Computed values

According to LAK on r2SCAN geometries, an In atom (bonded to 6 O at 2.08 to 2.49 Å) in amorphous InGaZnO4 (cooled at 270 K/ps) (defect-free, quenched sample 4) (remark: such values missed their lab check, which had only other elements; a learned potential made the glass) has a ¹¹⁵In NQCC (C_Q) of -197 MHz.